Crystal & Space group & Case & Method & Remark & Result \\
\hline
β-Si$_{3}$N$_{4}$(0001) termination carrying 6.0 NH$_{2}$ + 6.0 NH per nm² & - & surface N atom (bonded to 2 H and Si, and to Hf of the adsorbate; level with the adsorbate-free surface's top heavy atom) beside intact adsorbed HfF4, adsorbate coverage of 0.67 per nm² & PBEsol ΔSCF on r2SCAN+rVV10 geometries & its lab check passed, but had no case like this & N 1s XPS binding energy referred to the vacuum level of the surface before adsorption and calibrated to a single measured peak 403.17 eV; ΔE$_{B}$(N 1s) relative to the substrate line 2.62 eV \\
4H-SiC with SiO$_{2}$ films on its polar faces & - & O atom (bonded to 1 H at 0.98 Å and 2 Si at 1.76 Å; 4.2 Å from the defect's centre; 4.3 Å into the amorphous SiO2 from the interface at the Si face (0001) of 4H-SiC) at an O vacancy (charge +2; 3.8 Å into the amorphous SiO2 from the interface at the C face (000-1) of 4H-SiC) in a stack & PBEsol ΔSCF on HSE06 geometries & atoms' shifts narrowly missed their lab check; one small model of the interface; atoms move off their sites & ΔE$_{B}$^final(O 1s), screening term only, vs. the same atom without the defect -0.10 eV \\
amorphous InGaZnO4 of low density (5.53 g/cm³) & - & Zn atom (bonded to 4 O at 1.89 to 2.06 Å), defect-free, quenched sample 4 & DFT-r2SCAN & such values missed their lab check; a learned potential made the glass & electric quadrupole interaction constant C_Q(⁶⁷Zn) -21.3 MHz; asymmetry parameter η of the electric field gradient tensor 0.81 \\
amorphous In-Ga mixed oxide with a molar In-to-Ga ratio of 1:1 & - & O atom (bonded to 3 In and 1 Ga; 3.67 Å from the defect) at interstitial H (charge -1; as H on metal; nearest metals In at 1.9 Å, In at 2.3 Å, In at 2.7 Å, In at 3.2 Å and Ga at 3.4 Å) & DFT-r2SCAN & not checked against measurements; a learned potential made the glass; usually not the lowest form at this charge; without the cell's charged background, about 0.2 eV higher per unit of positive charge; with the core hole its sign may differ & initial-state O 1s binding energy relative to the average for oxygen in the defect-free film -0.02 eV; O 1s binding energy shift in the initial-state approximation, relative to the same atom without the defect -0.06 eV \\
a 4-atom Ti cluster on graphene & - & unreacted with the surface & r2SCAN+rVV10 & this method missed its lab check & energy of the heaped or upright form less the flat-lying form -0.38 eV \\
6.25 cat.% La-doped tetragonal (P42/nmc) ZrO$_{2}$ with charge-compensating vacancies on 1.56% of the oxygen sites and the dopants filling consecutive cation planes perpendicular to the c axis of the polar phase & - & no applied stress or strain, modeled with a Zr$_{30}$La$_{2}$O$_{63}$ cell & HSE06 on r2SCAN+rVV10 geometries & not checked against measurements & calculated VBM–CBM gap (counting any defect levels) 5.5 eV \\
amorphous In-Zn oxide (In:Zn = 1:2) & - & Zn atom (neighbours O at 1.93, 2.00 and 2.02 Å; H at 1.69 Å; nearest metal Zn at 3.06 Å; 1.69 Å from the defect) at an O vacancy holding one H (charge +1; as H on metal; the missing O was bonded to 3 In and 1 Zn; nearest metals Zn at 2.1 Å, In at 2.1 Å, In at 2.6 Å, In at 3.1 Å and In at 3.2 Å) & r2SCAN ΔSCF & not checked against measurements; a learned potential made the glass; without the cell's charged background, about 0.2 eV higher per unit of positive charge & XPS chemical shift ΔE$_{b}$ of the Zn 2p level relative to its mean in the defect-free film 0.00 eV \\
Si2N2O & Cmc21 & F on O's site next to a vacancy of O, charge -1 & DFT-r2SCAN & - & QTAIM charge of a single N atom 2.7 Å away from the defect centre -2.29 e; QTAIM charge of a single Si atom 2.7 Å away from the defect centre 2.24 e; average net Bader charge of 2 nitrogen atoms at a distance of 3.0 Å from the defect centre -2.29 e; QTAIM charge of a single N atom 3.1 Å away from the defect centre -2.30 e; QTAIM charge of a single Si atom 3.9 Å away from the defect centre 3.12 e; QTAIM charge of a single N atom 4.3 Å away from the defect centre -2.30 e \\
H-transfer step from adsorbed CH$_{2}$CHCCHCHCHC to the Rh(111) surface, CH$_{2}$CHCCHCHCHC* → CHCHCCHCHCHC* + H* & - & - & harmonic transition-state theory on optB88-vdW//rev-vdW-DF2 & the same calculation in rev-vdW-DF2 missed its lab check on barriers & 200 °C forward rate constant, log10(k/s⁻¹) 8.5; 300 °C forward rate constant, log10(k/s⁻¹) 9.3; 400 °C forward rate constant, log10(k/s⁻¹) 9.8; log10 of the reverse reaction rate per site in s⁻¹ at unit coverages and 300 °C 8.0 \\
isolated Mn atom on a single MoS$_{2}$ layer & - & - & r2SCAN+rVV10 & this method missed its lab check on barriers; functionals disagree on its spin & lowest-barrier direction's hop activation energy 0.216 eV \\
the reaction CH3OH* → CH3O* + H* on Co/Si-terminated CoSi(100) & - & - & RPBE//rev-vdW-DF2 & - & energy barrier for the surface reaction from the adsorbed initial state 0.89 eV; E$_{TS}$ − E(gas-phase reactant) 0.62 eV \\
amorphous TiO2 with 4.1 OH per nm² & - & reaction O-[C3H9Si]* + MoO2Cl2 → O-MoOCl2(O[C3H9Si])* at a full inhibitor layer of (dimethylamino)trimethylsilane (bound by SiMe3(NMe2) + H* → SiC3H9* + C2H7N; 3.4 per nm²), less one molecule per cell,, 1.46 nm² cell, gas at 10 Pa & transition-state theory on ωB97M-V//r2SCAN+rVV10 & not checked against measurements; one patch of a glass that a learned potential made; the product can fall back, so it assumes a further step that takes 1 s; with estimated vibrations & common logarithm of the net per-site reaction rate in s⁻¹ at 250 °C, competition from other reactions ignored -10.7; common logarithm of the net per-site reaction rate in s⁻¹ at 400 °C, competition from other reactions ignored -8.8; common logarithm of the net per-site reaction rate in s⁻¹ at 550 °C, competition from other reactions ignored -9.5 \\